Calculated properties

In2SiS4 (space group C2/m) by DFT-HSE06 => computed minimum direct band gap 1.00 eV
Sr16Mn8O29 (space group P1) by r²SCAN+U => computed minimum direct band gap 1.61 eV
La32N31Se (space group Pm-3m), (210) surface plane by DFT-r2SCAN => surface energy per unit area 0.8 J m-2
Pr2HoSi2 (space group P4/mbm), (111) surface by DFT-r2SCAN => WF 3.6 eV
Sc4Ti3O12 (space group R-3), (0001) surface plane, on: anion by DFT-r2SCAN => E_ads(H) on an anion 0.67 eV
Nb4NiSi (space group P4/mcc), (211) surface plane by DFT-r2SCAN => O adsorption energy (r2SCAN) -2.778 eV
Sr2TeF2 (space group I4/mmm) by r²SCAN+U ΔSCF, scaled to measurement => estimated E_abs (Ce³⁺, lowest 4f→5d) 2.69 eV
Cu3VO6 (space group Cmc21) by r²SCAN+U => bulk modulus B 59 GPa
BaV4O9 (space group P2/c), neutral vanadium vacancy (Vac_V) by r²SCAN+U => vacancy-induced change in total magnetic moment 1 μB
RbNaO (space group P4/nmm) by DFT-r2SCAN => volume 18 Å³ per atom
MgPd14Pt (space group P4/mmm), interstitial hydrogen (H_i) by DFT-r2SCAN => single-atom hydrogen binding energy in the host 0.10 eV, change in cell volume induced by one extra hydrogen atom 3.9 Å^3, total magnetic moment of the cell with one extra H atom relative to the pristine cell -0.84 μB
AgZn2AlO4 (space group Pmn21), (010) surface plane by r²SCAN+rVV10 => ionization energy 5.6 eV